Within hybrid DFT (HSE06), a Cr dopant on an In site in bixbyite In2O3 (charge +2, spin 1/2, on the In site with 6 O at a mean 2.19 Å, about C2 symmetry, nucleus: Cr with 6 O at 1.73 to 2.24 Å, part of the defect and with the most spin) (remark: transition-metal guests' couplings missed their lab check; the orbital term is left out, and may be large) is found to have a ⁵³Cr isotropic hyperfine parameter a of 29.0 MHz and an anisotropic hyperfine constant b of ⁵³Cr (A∥ = a + 2b) of 26.1 MHz.